a-In-Ga-O (cation ratio In:Ga = 1:5), O atom (bonded to 2 In and 2 Ga; 2.49 Å from the defect) at an O vacancy (charge 0; the missing O was bonded to 4 Ga; nearest metals Ga at 1.5 Å, Ga at 2.0 Å, Ga at 2.3 Å, Ga at 2.4 Å and Ga at 3.3 Å); r2SCAN meta-GGA (remark: not checked against measurements; a learned potential made the glass; with the core hole its sign may differ); initial-state O 1s binding energy relative to the average for oxygen in the defect-free film 0.29 eV; initial-state O 1s core-level binding energy shift relative to the same atom in the defect-free structure 0.09 eV
a single Ru adatom on Pt(111) under 3% of biaxial tension; transition-state theory on PBEsol (remark: not checked against measurements); adatom hop rate per path along the easy diffusion direction at 25 °C 9100 s⁻¹; adatom hop rate per path along the easy diffusion direction at 100 °C 510000 s⁻¹; adatom hop rate per path along the easy diffusion direction at 250 °C 5e+07 s⁻¹; adatom hop rate per path along the easy diffusion direction at 400 °C 6.4e+08 s⁻¹